Calculated properties

## monolayer α-In2Se3 (tetrahedral side up) atop monolayer α-In2Se3 (tetrahedral side down) in the AbBcA BaCcB arrangement, 8 GPa pressure applied perpendicular to the layers, first letter is the lowest site, anion sites in capitals
LDA results
remark: not checked against measurements; rough, as the gap is nearly or fully closed; a layer's own planes slip at some shifts, so it may keep its form only by symmetry; the stacking is a saddle in r2SCAN+rVV10 once the layers' own planes may shear
interlayer gap Δz between the interfacial atomic planes: 2.229 Å
potential step (top vacuum minus bottom vacuum): 86.8 mV
interlayer shear mode (SM) frequency for rigid layers: 28.1 cm⁻¹
interlayer breathing mode of rigid layers: 49.5 cm⁻¹
⟨φ⟩_top − ⟨φ⟩_bottom (layer averages of the electrostatic potential at the atoms): 87.8 mV